Compound  Symmetry  System  Theory  Mean outward shift of the defect site's first shell of neighbours [Å]  Largest shift of a host atom [Å]
CuCa2N2  I4/mmm, no. 139  neutral calcium vacancy, 25 atoms/cell  r2SCAN  0.198  0.204